Computed values

ordered CrP₀.₅As₀.₅ (space group #187) by PBEsol (remark: doubtful: it includes the strain energy of another functional's geometry) → formation energy -0.27 eV per atom
FeMoPSb (space group #156) by PBEsol → formation energy -0.23 eV per atom